Calculated properties

| Crystal | Space group | Method | Result |
|---|---|---|---|
| D019 Ti3Al | - | r2SCAN | Fermi-level DOS projected onto Ti 3d orbitals (per eV per Ti atom) 0.62; Fermi-level DOS projected onto Al 3p orbitals (per eV per Al atom) 0.11 |
| La3Rh7Zn2 | R-3m | r2SCAN | Fermi-level DOS projected onto La 5d orbitals (per eV per La atom) 0.26; Fermi-level DOS projected onto La 4f orbitals (per eV per La atom) 0.047; Fermi-level DOS projected onto Rh 4d orbitals (per eV per Rh atom) 0.53; Fermi-level DOS projected onto Zn 3d orbitals (per eV per Zn atom) 0.014 |